Computed values

Cs2InAs [Amm2] by HSE06 → volume per atom 44.7 Å^3/atom
KIrO2 [P63/mmc] by r2SCAN (remark: without LO-TO splitting) → highest Γ-point phonon frequency 533 cm⁻¹